First-principles data

| Compound | Space group | Theory | G-modulus [GPa] | Young's modulus (Y) [GPa] |
|---|---|---|---|---|
| Ti<sub>4</sub>TaGe<sub>3</sub> | P-31m | r²SCAN | 80 | 204 |
| Ta<sub>2</sub>Be<sub>3</sub>Al | P6<sub>3</sub>/mmc | r²SCAN | 135 | 321 |
| TaNiB<sub>2</sub> | Pnma | r2SCAN+rVV10 | 201 | 496 |
| ZnBeSe2 | I-42d | r2SCAN+rVV10 | 41 | 105 |
| Sc<sub>7</sub>NbN<sub>8</sub> | Fm-3m | r²SCAN | 178 | 425 |
| Sm<sub>11</sub>Mg<sub>9</sub>Ni<sub>4</sub> | Cmmm | r²SCAN | 23 | 59 |
| CaRu<sub>2</sub>P<sub>2</sub> | I4/mmm | r²SCAN | 82 | 195 |
| PrAuGa<sub>3</sub> | I4mm | r2SCAN+rVV10 | 40 | 105 |
| Zr<sub>4</sub>Pt<sub>2</sub>N | Fd-3m | r²SCAN | 78 | 204 |
| BaMg3Pt2 | C2/m | r²SCAN | 24 | 64 |
| SrHf4N6 | C2/m | r²SCAN | 99 | 249 |
| Er<sub>2</sub>Ru<sub>3</sub>Ge<sub>5</sub> | Ibam | r²SCAN | 76 | 196 |
| Ti<sub>4</sub>Al | Imma | GGA-PBEsol | 55 | 142 |
| Bi<sub>3</sub>AsTe<sub>2</sub> | C2/c | r2SCAN+rVV10 | 14 | 38 |
| Ba<sub>8</sub>Pt<sub>5</sub> | Amm2 | r2SCAN+rVV10 | 14 | 36 |
| YTa2N4 | Pnma | r²SCAN | 141 | 355 |
| Pd<sub>2</sub>Be | I4/mmm | r²SCAN | 70 | 186 |
| Fe<sub>7</sub>Co<sub>4</sub>Ga | P-1 | r²SCAN | 98 | 249 |
| Ti<sub>2</sub>ZnN MAX phase | - | DFT-LDA | 102 | 254 |
| ScHf<sub>2</sub>N<sub>3</sub> | P-3m1 | GGA-PBEsol | 182 | 441 |
| Ru<sub>3</sub>AuAl<sub>4</sub> | P4/mmm | r²SCAN | 102 | 260 |
| UFeAl2 | Cmcm | r²SCAN | 56 | 143 |
| BiScS<sub>3</sub> | R3c | r²SCAN | 26 | 69 |
| FeNiSi | Pnma | r²SCAN | 85 | 219 |
| Ti<sub>5</sub>TaC<sub>3</sub> | C2/m | r²SCAN | 65 | 172 |
| Ta<sub>3</sub>S<sub>4</sub> | P-3m1 | r²SCAN | 31 | 79 |
| Ti2PtAl | I4/mmm | r²SCAN | 60 | 159 |
| NaLuO2 | R-3m | r2SCAN+rVV10 | 69 | 169 |
| Re<sub>3</sub>Pd | P6<sub>3</sub>/mmc | r²SCAN | 190 | 476 |
| Y<sub>3</sub>Pt<sub>5</sub> | P-62m | r²SCAN | 39 | 106 |
| Y<sub>4</sub>SbTe<sub>3</sub> | Cmmm | r²SCAN | 31 | 80 |
| Li<sub>4</sub>Ba<sub>3</sub>Bi<sub>4</sub> | Immm | r2SCAN+rVV10 | 24 | 57 |